the Na-Li-Bi compound NaLi₂Bi [R3m] was studied in HSE06, where its theoretical Eg^dir equals 0.493 eV.

Within GLLB-SC, half-Heusler TiPtGe [F-43m] (+3% biaxial strain in the (110) plane) is found to have a theoretical Eg^dir of 1.851 eV.